r2SCAN predicts that TlH3Cu2S2O10 (C2/m, monoclinic) has a mean bond length between the Tl site and its 8 nearest neighbours of 2.859 Å.